Calculated properties

Crystal, Symmetry, Case, experimental value, Method, Remark, Result
Cu3 Fe3 S1 Se5, P3m1, "(0001) biaxial strain, ε = +3%", -, rev-vdW-DF2, -, N(E) within ~0.4 eV of EF 0.757 states/eV per atom; spin polarization near the Fermi level -26.97 %; highest spin moment of any atom 3.154 μB; ΔE vs. the undeformed cell 14.05 meV per atom; direction-averaged in-plane stress σip (positive for tension) 3.934 GPa
Fe1 Mn1 Ni9 Pd1, Amm2, -, -, PET-OMat-S (machine-learned potential), -, isotropic shear modulus μ (Hill approximation) 85.44 GPa; VRH Young's modulus 221.7 GPa; Poisson's ratio from the Hill-averaged bulk and shear moduli 0.297; longitudinal sound velocity vl (polycrystalline) 5.730 km s⁻¹; polycrystalline transverse sound velocity 3.077 km s⁻¹; elastic-constant Debye temperature TD 454.1 K
T′-La2CuO4, -, -, -, r2SCAN, doubtful, N(E) within ~0.2 eV of EF 0.107 states/eV per atom
rock-salt AgCl, Fm-3m, +3% uniaxial strain along [001], unstrained AgCl (Fm-3m): static permittivity = 12.3 (at 2 MHz), LDA, -, static relative permittivity 13.0
K2 Mo1 O4, Fd-3m, -, -, PBE, -, hole effective mass (harmonic mean over directions) 3.073 m0
Al1 As3 Ga1 In1, Imm2, "(100) biaxial strain, ε = +3%", -, PBE, -, a 4.093 Å; b lattice parameter 4.288 Å; lattice constant c 18.21 Å; mass density 4.534 g/cc; average nearest-neighbor distance 2.551 Å; shortest In–neighbor distance in the first coordination shell 2.674 Å
Ge3 Ru2, P-3m1, -, -, WC, doubtful: it includes the strain energy of another functional's geometry, formation energy -0.13 eV/atom
Mo3 S8 W1, Pmm2, "(010) biaxial strain, ε = +2.4%", -, GFN1-xTB (tight binding), doubtful: it relaxed to a cell whose proportions differ from the given one's by over 8%, average electron effective mass 0.78 m0
33R-SiC, -, "ε_[0001] = -0.8%, uniaxial", "unstrained SiC (α, P63mc): electron mass = 0.6 m_e (averaged effective mass)", r2SCAN, -, average electron effective mass 0.47 m0
half-Heusler YPtBi, -, "ε_[111] = +1%, uniaxial", -, optB88-vdW, -, lowest optical phonon frequency at Γ (imaginary shown as negative) 111.5 cm-1
Li2 Nb1 O6 Ta1, Amm2, "(100) biaxial strain, ε = +1.5%", -, PBE, -, calculated energy gap 3.48 eV
AgGaOTe, R3m, at 2 GPa, -, LDA, -, volume per atom 17.1 Å^3/atom